Calculated properties

| compound | symmetry | system | theory | remark | surface energy γ [J m⁻²] |
|---|---|---|---|---|---|
| ordered Ta0.2Nb0.8 (001) surface | I4/m | 8.2 Å film | DFT-r2SCAN | - | 2.5 |
| Al5Co6Ti (010) surface | Cmmm | 12.0 Å film | DFT (LDA) | doubtful: it includes the strain energy of another functional's geometry | 2.3 |